{"formula": "tetragonal Cs3NbO4 (cesium niobium oxide)", "sg": "I-42m", "xc": "DFT (LDA)", "calculated band-gap energy [eV]": 2.93}
{"formula": "monoclinic Ga1 In1 Se2 Te2 Zn1", "sg": "C2", "xc": "DFT-HSE06", "calculated band-gap energy [eV]": 1.71}
{"formula": "Sr4Ru2CoNiSi4", "sg": "Aem2", "xc": "DFT-r2SCAN", "calculated band-gap energy [eV]": 0.00}
{"formula": "orthorhombic W2TiVO8 (tungsten titanium vanadium oxide)", "sg": "Cmmm", "xc": "DFT-r2SCAN", "remark": "not the ground state", "calculated band-gap energy [eV]": 0.00}